With HSE, we obtain for monoclinic Cu6Sn5 (space group C2/c) an elastic constant C33 of 137 GPa, an elastic constant C44 of 36.9 GPa and an elastic constant C66 of 42.1 GPa. Calculations on tetragonal strontium iron arsenide (space group I4/mmm) with r2SCAN, harmonic (remark: the same as without the splitting, since it is a metal in r²SCAN) yield a highest phonon at Γ with LO-TO splitting of 270 cm⁻¹.